DFT results

With SCAN, we obtain for C54 Al2Ru (remark: doubtful: it includes the strain energy of another functional's geometry) a ΔHf of -0.84 eV/atom. With r²SCAN+rVV10, we obtain for a sheet of SnZrSe4 (space group C2/m, No. 12) (2L) a WF of 6.18 eV. With HSE06, we obtain for a neutral Se vacancy (site 1 of 3) in Sn2Pb4Se3Te3 (space group P1, No. 1) (24-site supercell, all Δμ = 0 relative to the elemental phases) (remark: doubtful: it includes the strain energy of another functional's geometry) a formation energy E_f of 2.40 eV. Calculations on PtSmSi (space group I4_1md, No. 109) with PBEsol yield a theoretical VBM–CBM gap of 0.00 eV.